{"compound": "BeAs2", "space_group": "C2/c", "method": "WC", "theoretical widest gap near the Fermi level [eV]": 0.372, "theoretical gap between filled and empty levels [eV]": 0.372}
{"compound": "Hf2SnGeO8", "space_group": "Cmm2", "system": "substitutional Ga impurity at the Sn site, 1 in 4", "method": "GGA-PBEsol", "theoretical widest gap near the Fermi level [eV]": 2.607, "theoretical gap between filled and empty levels [eV]": 0.000}